Calculated properties

| compound | system | method | remark | relative stability of substitutional C (energy above the lowest-energy C state there) [eV] | relative stability of the C interstitial (energy above the lowest-energy C state there) [eV] |
|---|---|---|---|---|---|
| C diffusion along the coincidence interface of Cu(111) with C-terminated 3C-SiC(-1-1-1) | matched at 13:9 surface cells, rotated by 13.9°, SiC strained by -1.4% and -1.4% | RPBE | the same calculation in r2SCAN missed its lab check; an idealized interface | 0.46 | 0.00 |
| C diffusion along the Si-terminated 3C-SiC(111)/Ir(111) coincidence interface | matched at 4:3 surface cells, rotated by 30°, SiC strained by 1.9% and 1.9% | r2SCAN meta-GGA | this method missed its lab check; an idealized interface | 0.95 | 0.00 |